Computed values

HfZrSi2, thin film exposing the (001) face, roughly 12 angstroms thick, using the ordered phase's crystallographic axes; PBEsol; theoretical energy band gap 0.0 eV